{"formula": "NbTa3N4", "sg": "#44", "case": "+1% equibiaxial strain in (010), other strain components zero", "xc": "DFT (PBEsol)", "theoretical electronic band gap [eV]": 0.00}
{"formula": "Al4NiLu2Si2", "sg": "#139", "xc": "HSE06 hybrid DFT", "theoretical electronic band gap [eV]": 0.00}
{"formula": "Tl3ZnAsSe4", "sg": "#1", "case": "(001) in-plane biaxial strain of +1%", "xc": "HSEsol", "theoretical electronic band gap [eV]": 0.68}
{"formula": "Sn3Pb4Te7", "sg": "#160", "case": "(0001) in-plane biaxial strain of -2.4%", "xc": "HSE06 hybrid DFT", "theoretical electronic band gap [eV]": 0.22}
{"formula": "AlK3F6", "sg": "#225", "case": "(001) in-plane biaxial strain of +1%", "xc": "HSEsol", "theoretical electronic band gap [eV]": 8.34}
{"formula": "C2N2Te3", "sg": "#62", "xc": "r²SCAN0", "theoretical electronic band gap [eV]": 3.10}
{"formula": "Al3In5PSb7", "sg": "#25", "case": "with the lattice vectors of Ga5Al3PSb7", "xc": "HLE17", "theoretical electronic band gap [eV]": 0.72}
{"formula": "Ni3Pt4CoSi4", "sg": "#6", "case": "(001) in-plane biaxial strain of +3%", "xc": "r2SCAN meta-GGA", "theoretical electronic band gap [eV]": 0.00}